crystal	space group	system	method	result
TiBaN2	No. 129	niobium incorporated on the titanium sublattice, 1 in 8	HSE06	theoretical maximum gap around the Fermi energy 1.317 eV; theoretical ε(lowest unoccupied) − ε(highest occupied) 0.000 eV
Cu3Y2Si	No. 69	neutral yttrium-site vacancy (next to 8 Cu and 4 Si), 36-atom cell	r²SCAN	DOS near EF (about ±0.4 eV) 0.535 states/eV per atom
Cd4HgS3Te2	Cm	-	HSE06	theoretical direct band gap 0.965 eV
RbZnInAs2	C2/m	-	PET-OMAD-S (machine-learned potential)	formation energy -0.32 eV atom⁻¹